Crystal, Space group, Method, Cell volume per atom [Å³/atom]
VThN3, Pm-3m, r2SCAN meta-GGA, 11.4
Ni3Fe3LiSiP3, Amm2, r2SCAN meta-GGA, 11.9
HfScSi, Pmc21, r2SCAN meta-GGA, 19.4
Sc2PdBaO6, P63/mcm, r2SCAN meta-GGA, 15.9